First-principles data

formula; space group; method; lowest zone-center optical phonon frequency (negative if imaginary) [1/cm]; e-ph resistivity at 300 K (I ∥ ab) [μΩ-cm]; phonon-limited electrical resistivity ρc at 300 K [μΩ-cm]; electron-phonon interaction constant lambda; electron mean free path (EMFP) at 300 K [nm]
CaHfIr2Al; I-4m2, no. 119; DFT (PBEsol); 104.0; 27.73; 20.36; 0.290; 7.687